Calculated properties

| compound | space group | case | theory | remark | result |
|---|---|---|---|---|---|
| NaYBi | I4/mmm | - | DFT-PBE | - | density of states within about 0.2 eV of the Fermi level 0.450 states/eV per atom |
| Ga₄N₃Sb | P3m1, #156 | at 2 GPa | DFT-r2SCAN | - | density of states within about 0.2 eV of the Fermi level 0.128 states/eV per atom |
| NbMo₃C₂N₂ | P3m1, #156 | +3.6% biaxial strain in the (0001) plane, other dimensions held | r2SCAN+D3(BJ) | - | density of states within about 0.2 eV of the Fermi level 0.299 states/eV per atom; energy relative to the unstrained cell 61.91 meV/atom; mean in-plane stress, positive in tension 24.46 GPa |
| AgCuAu₂Sn₂ | Immm, #71 | +2% biaxial strain in the (010) plane | DFT-PBE | - | density of states within about 0.2 eV of the Fermi level 0.368 states/eV per atom; mean in-plane stress, positive in tension 1.436 GPa |
| Mn₂GaAl₂Ge | P4mm, #99 | - | r2SCAN+rVV10 | - | density of states within about 0.2 eV of the Fermi level 0.391 states/eV per atom; spin polarisation near the Fermi level -16.84 %; largest spin moment on one atom 2.378 μB |
| NbMoAs₄ | Cm, #8 | +2.4% uniaxial strain along [010], other dimensions held | SCAN | - | density of states within about 0.2 eV of the Fermi level 0.472 states/eV per atom |
| HfGeN₂ | P4/mmm, #123 | - | DFT-PBE | - | density of states within about 0.2 eV of the Fermi level 0.356 states/eV per atom; mean Fermi velocity 7.226 10⁵ m/s |
| PtMoSe2Te2 | Pm | - | vdW-DF-cx | - | density of states within about 0.2 eV of the Fermi level 0.698 states/eV per atom |
| Sr₂RuNbO₆ | C2/m, #12 | -1% uniaxial strain along [010] | DFT-PBE | - | density of states within about 0.2 eV of the Fermi level 0.315 states/eV per atom; spin polarisation near the Fermi level -82.32 %; largest spin moment on one atom 0.795 μB |
| NbRu2 | Fd-3m | - | DFT-PBEsol | - | density of states within about 0.2 eV of the Fermi level 1.237 states/eV per atom |
| LiZrNbAg | Pmm2, #25 | - | RPBE | - | density of states within about 0.2 eV of the Fermi level 0.949 states/eV per atom |
| TiS₂ | P3̄m1, #164 | -1.5% biaxial strain in the (0001) plane | DFT-PBEsol | - | density of states within about 0.2 eV of the Fermi level 0.216 states/eV per atom; mean Fermi velocity 3.882 10⁵ m/s |
| Au₃La | Fm3̄m, #225 | on the lattice of Mg3La | DFT-PBE | doubtful | density of states within about 0.2 eV of the Fermi level 0.320 states/eV per atom |
| Si₇C | P4̄3m, #215 | +0.8% biaxial strain in the (111) plane | DFT-PBEsol | - | density of states within about 0.2 eV of the Fermi level 0.062 states/eV per atom; energy relative to the unstrained cell 1.726 meV/atom; mean in-plane stress, positive in tension 1.984 GPa |
| fcc In | - | - | DFT-PBEsol | doubtful: the k-mesh, or the interpolation on it, may be too coarse | density of states within about 0.2 eV of the Fermi level 0.440 states/eV per atom; mean Fermi velocity 14.40 10⁵ m/s |
| NiAs-type TiS | - | +2.25% biaxial strain in the (0001) plane, other dimensions held | DFT (LDA) | - | density of states within about 0.2 eV of the Fermi level 0.661 states/eV per atom; mean Fermi velocity 2.732 10⁵ m/s; energy relative to the unstrained cell 14.44 meV/atom; mean in-plane stress, positive in tension 6.882 GPa |
| ZrVS3Se | P3m1 | - | PBE+D3(BJ) | doubtful | density of states within about 0.2 eV of the Fermi level 0.288 states/eV per atom; spin polarisation near the Fermi level 66.39 % |
| RuAs | Pnma, #62 | - | DFT (LDA) | - | density of states within about 0.2 eV of the Fermi level 0.746 states/eV per atom |
| LiLaTa₂O₆ | P4/mmm, #123 | - | DFT-PBEsol | - | density of states within about 0.2 eV of the Fermi level 0.274 states/eV per atom |
| TaVN₂ | P4/mmm, #123 | at 2.5 GPa | DFT (LDA) | - | density of states within about 0.2 eV of the Fermi level 0.728 states/eV per atom; mean Fermi velocity 4.928 10⁵ m/s |
| TaNbCN | R3m, #160 | - | DFT (LDA) | - | density of states within about 0.2 eV of the Fermi level 0.300 states/eV per atom; mean Fermi velocity 7.806 10⁵ m/s |
| NiSi | Pmmn, #59 | - | DFT-PBE | - | density of states within about 0.2 eV of the Fermi level 0.274 states/eV per atom; mean Fermi velocity 5.870 10⁵ m/s |
| LuVHg | I4mm, #107 | - | DFT-PBE | not the ground state | density of states within about 0.2 eV of the Fermi level 0.944 states/eV per atom; mean Fermi velocity 2.094 10⁵ m/s; spin polarisation near the Fermi level 27.37 %; largest spin moment on one atom 2.473 μB |
| NiPd | Pm-3m | - | DFT-PBE | - | density of states within about 0.2 eV of the Fermi level 1.469 states/eV per atom; mean Fermi velocity 2.680 10⁵ m/s; spin polarisation near the Fermi level -70.29 %; largest spin moment on one atom 0.879 μB |